1. methylated amorphous SiO2 (a model of SiOCH), with 2.8 Si-CH3 and 1.4 OH per nm², (1-ethyl-1,4-cyclohexadiene)(ethylbenzene)ruthenium adsorbed on a full inhibitor layer of (dimethylamino)trimethylsilane (bound by SiMe3(NMe2) + H* → SiC3H9* + C2H7N; 0.7 per nm²), 1.45 nm² cell: transition-state theory on rev-vdW-DF2//r²SCAN+rVV10 (remark: not checked against measurements; crowded by its periodic images; one patch of a glass that a learned potential made; the slab may have a lower form; with estimated vibrations) activation energy for molecular desorption from the Arrhenius equation at 250 °C 0.65 eV, 150 °C rate constant for desorption as the intact molecule, as log10(k/s⁻¹) 11.4, 250 °C rate constant for desorption as the intact molecule, as log10(k/s⁻¹) 12.9
2. a-Si3N4 with 4.3 NH2/nm² and 4.3 NH/nm², Hf(NO3)4 adsorbed on a full inhibitor layer of acetylacetone (enol) (bound by Hacac + NH2* → C5H7O2* + NH3; 3.4 per nm²), less one molecule per cell,, simulation cell cross-section 1.16 nm²: transition-state theory on optB88-vdW//r²SCAN+rVV10 (remark: not checked against measurements; one patch of a glass that a learned potential made; the slab has a lower form; with estimated vibrations) activation energy for molecular desorption from the Arrhenius equation at 250 °C 1.75 eV, 150 °C rate constant for desorption as the intact molecule, as log10(k/s⁻¹) -0.3, 250 °C rate constant for desorption as the intact molecule, as log10(k/s⁻¹) 3.7, 350 °C rate constant for desorption as the intact molecule, as log10(k/s⁻¹) 6.4
3. bare Mo(110), C6H6 adsorbed, 1.12 nm² cell: transition-state theory on optB88-vdW//r²SCAN+rVV10 (remark: not checked against measurements) activation energy for molecular desorption from the Arrhenius equation at 250 °C 2.34 eV, 150 °C rate constant for desorption as the intact molecule, as log10(k/s⁻¹) -10.7, 250 °C rate constant for desorption as the intact molecule, as log10(k/s⁻¹) -5.3, 350 °C rate constant for desorption as the intact molecule, as log10(k/s⁻¹) -1.7, 450 °C rate constant for desorption as the intact molecule, as log10(k/s⁻¹) 0.8
4. bare Ru(0001), TaCl5 adsorbed, 1.01 nm² cell: transition-state theory on rev-vdW-DF2//r²SCAN+rVV10 (remark: this method missed its lab check on desorption) activation energy for molecular desorption from the Arrhenius equation at 250 °C 3.37 eV, 150 °C rate constant for desorption as the intact molecule, as log10(k/s⁻¹) -22.5, 250 °C rate constant for desorption as the intact molecule, as log10(k/s⁻¹) -14.8, 350 °C rate constant for desorption as the intact molecule, as log10(k/s⁻¹) -9.6, 450 °C rate constant for desorption as the intact molecule, as log10(k/s⁻¹) -5.9
5. amorphous Al2O3 with 7.2 F per nm², aniline adsorbed, 1.11 nm² cell: transition-state theory on r²SCAN+rVV10 (remark: not checked against measurements; includes a rearrangement of the surface; one patch of a glass that a learned potential made; the slab has a lower form) activation energy for molecular desorption from the Arrhenius equation at 250 °C 1.87 eV, log10 of the pre-exponential for desorption of the adsorbed molecule without reaction, in s⁻¹, at 250 °C 18.2, 150 °C rate constant for desorption as the intact molecule, as log10(k/s⁻¹) -4.0, 250 °C rate constant for desorption as the intact molecule, as log10(k/s⁻¹) 0.2, 350 °C rate constant for desorption as the intact molecule, as log10(k/s⁻¹) 3.1, 450 °C rate constant for desorption as the intact molecule, as log10(k/s⁻¹) 5.2
6. clean W(110), hexanethiol adsorbed, simulation cell cross-section 1.13 nm²: transition-state theory on rev-vdW-DF2//r²SCAN+rVV10 (remark: this method missed its lab check on desorption) activation energy for molecular desorption from the Arrhenius equation at 250 °C 1.96 eV, 150 °C rate constant for desorption as the intact molecule, as log10(k/s⁻¹) -4.4, 250 °C rate constant for desorption as the intact molecule, as log10(k/s⁻¹) 0.1, 350 °C rate constant for desorption as the intact molecule, as log10(k/s⁻¹) 3.1, 450 °C rate constant for desorption as the intact molecule, as log10(k/s⁻¹) 5.3